Simulation summary

a-InGaZnO4 at a low density of 4.75 g/cm³, Zn atom (bonded to 4 O at 1.95 to 2.12 Å), quenched sample no. 6, free of defects
functional: LAK on r2SCAN geometries
remark: such values missed their lab check; a learned potential made the glass
quadrupole coupling C_Q of ⁶⁷Zn: 26.5 MHz